DFT results

Yb3IrC4 [C2/m], (001) surface by r2SCAN+rVV10 → WF 2.52 eV